Computed values

Calculations on the TiN/HfO2 (2.1 nm)/SiO2 (0.5 nm) stack with 1 Y in the cap plane, 3 N in the O plane and 4 Mo in the contact plane with GGA-PBE yield a work of separation (WoS) of 7.18 J/m2.
With GGA-PBEsol, we obtain for TiC on 1.8 nm HfO2 and 0.7 nm SiO2, oxygen plane with 3 C, contact plane with 4 Hf a work of separation (WoS) of 9.04 J/m2.
With GGA-PBEsol, we obtain for NbN on 1.8 nm HfO2 and 1 nm SiO2, cap plane with 1 Sc, oxygen plane with 3 N, second plane with 2 vacant a work of separation (WoS) of 6.82 J/m2.
With GGA-PBEsol, we obtain for CoSi2-contacted silicon with a type-B interface and 1/3 B occupancy of plane 0 at a doping level of 1.95×10²⁰/cm³ a work of separation (WoS) of 3.22 J/m2 and a penetration of EF into the bands of the slab of 0.00 eV.
With GGA-PBEsol, we obtain for NiSi2 on Si, type B, doped to 2.5 × 10²⁰ cm⁻³ a work of separation (WoS) of 2.65 J/m2.
With PBEsol rigid separation, we obtain for MoC on 2.9 nm HfO2 and 0.4 nm SiO2, cap plane with 1 Al, contact plane with 2 Ir a work of separation (WoS) of 3.33 J/m2.
Calculations on the SiO2(0.5 nm)/HfO2(2.83 nm)/HfN structure whose capping plane includes 1 Al and whose O plane includes 2 C and 1 N atoms with GGA-PBEsol yield a work of separation (WoS) of 8.25 J/m2.